r²SCAN gives CaAgZn2Al2 [P-3m1] an average Bader volume per Ca atom of 14.8 Å³, an average Bader volume per Ag atom of 21.2 Å³, an average Bader volume per Zn atom of 24.2 Å³ and an average Bader volume per Al atom of 15.1 Å³.

r2SCAN+rVV10 predicts that Ba6Pt2NBr3 [C2/m] has an average Bader volume per Ba atom of 28.6 Å³, an average Bader volume per Pt atom of 39.9 Å³, an average Bader volume per N atom of 21.4 Å³ and an average Bader volume per Br atom of 41.1 Å³.

r2SCAN+rVV10 gives Cs₂Cd₂Po₂S [C2/m] an average Bader volume per Cs atom of 40.3 Å³, an average Bader volume per Cd atom of 23.8 Å³, an average Bader volume per Po atom of 53.0 Å³ and an average Bader volume per S atom of 33.6 Å³.

r²SCAN gives Fe3Rh12Zn [P4/mmm] an average Bader volume per Fe atom of 9.8 Å³, an average Bader volume per Rh atom of 14.7 Å³ and an average Bader volume per Zn atom of 10.3 Å³.

r²SCAN gives YPdIn₃ [Pnma] an average Bader volume per Y atom of 18.4 Å³, an average Bader volume per Pd atom of 21.8 Å³ and an average Bader volume per In atom of 24.8 Å³.

r²SCAN gives RhPd₂Ga₃ [P4/mmm] an average Bader volume per Rh atom of 16.5 Å³, an average Bader volume per Pd atom of 16.7 Å³ and an average Bader volume per Ga atom of 11.8 Å³.

r²SCAN predicts that Na₂CaZnAs₂ [Pmc2₁] has an average Bader volume per Na atom of 10.2 Å³, an average Bader volume per Ca atom of 14.1 Å³, an average Bader volume per Zn atom of 17.4 Å³ and an average Bader volume per As atom of 39.7 Å³.

r²SCAN gives Ag₂ZnAuF₆ [P1̄] an average Bader volume per Ag atom of 18.1 Å³, an average Bader volume per Zn atom of 8.3 Å³, an average Bader volume per Au atom of 17.9 Å³ and an average Bader volume per F atom of 12.3 Å³.

r²SCAN gives Zn₅Ga₂Al₄ [C2/m] an average Bader volume per Zn atom of 17.4 Å³, an average Bader volume per Ga atom of 18.8 Å³ and an average Bader volume per Al atom of 15.2 Å³.

r²SCAN gives DyCo₂In [Pmma] an average Bader volume per Dy atom of 17.4 Å³, an average Bader volume per Co atom of 14.3 Å³ and an average Bader volume per In atom of 26.1 Å³.

r2SCAN+U predicts that Li4FeTaO6 [C2] has an average Bader volume per Li atom of 3.0 Å³, an average Bader volume per Fe atom of 7.4 Å³, an average Bader volume per Ta atom of 8.8 Å³ and an average Bader volume per O atom of 13.8 Å³.

r²SCAN gives Ca₂CuGa₃ [Cm] an average Bader volume per Ca atom of 14.1 Å³, an average Bader volume per Cu atom of 20.9 Å³ and an average Bader volume per Ga atom of 24.1 Å³.

r2SCAN+rVV10 predicts that Cs₂RhBr₆ [Fm3̄m] has an average Bader volume per Cs atom of 35.3 Å³, an average Bader volume per Rh atom of 14.2 Å³ and an average Bader volume per Br atom of 34.4 Å³.

r²SCAN predicts that Pb2GaSbS5 [Cmc21] has an average Bader volume per Pb atom of 24.0 Å³, an average Bader volume per Ga atom of 12.4 Å³, an average Bader volume per Sb atom of 21.7 Å³ and an average Bader volume per S atom of 27.4 Å³.

r²SCAN gives BaP₃ [C2/m] an average Bader volume per Ba atom of 26.9 Å³ and an average Bader volume per P atom of 24.1 Å³.

r²SCAN predicts that ZrCo₃Si₂ [C2/m] has an average Bader volume per Zr atom of 13.2 Å³, an average Bader volume per Co atom of 12.7 Å³ and an average Bader volume per Si atom of 12.8 Å³.

r²SCAN gives Ba₄RhIn [C2/c] an average Bader volume per Ba atom of 35.8 Å³, an average Bader volume per Rh atom of 33.1 Å³ and an average Bader volume per In atom of 64.1 Å³.

r²SCAN predicts that V₃₂N₃ [P2/m] has an average Bader volume per V atom of 12.9 Å³ and an average Bader volume per N atom of 9.6 Å³.

r²SCAN gives AgIr₅S₈ [F4̄3m] an average Bader volume per Ag atom of 20.4 Å³, an average Bader volume per Ir atom of 17.0 Å³ and an average Bader volume per S atom of 18.0 Å³.

r²SCAN predicts that CoBe₄Ga [F4̄3m] has an average Bader volume per Co atom of 15.5 Å³, an average Bader volume per Be atom of 2.4 Å³ and an average Bader volume per Ga atom of 13.5 Å³.

r²SCAN predicts that La2Cu7Ga3 [P2/m] has an average Bader volume per La atom of 21.2 Å³, an average Bader volume per Cu atom of 14.6 Å³ and an average Bader volume per Ga atom of 17.1 Å³.

r²SCAN gives strontium aluminum fluoride [P2₁/c] an average Bader volume per Sr atom of 16.3 Å³, an average Bader volume per Al atom of 3.0 Å³ and an average Bader volume per F atom of 13.8 Å³.

r2SCAN+rVV10 predicts that Ag₃ZrBr₂Cl₆ [C2/m] has an average Bader volume per Ag atom of 18.8 Å³, an average Bader volume per Zr atom of 11.7 Å³, an average Bader volume per Br atom of 32.5 Å³ and an average Bader volume per Cl atom of 27.9 Å³.

r²SCAN gives YNi₄Cu [P6̄m2] an average Bader volume per Y atom of 14.2 Å³, an average Bader volume per Ni atom of 13.5 Å³ and an average Bader volume per Cu atom of 12.6 Å³.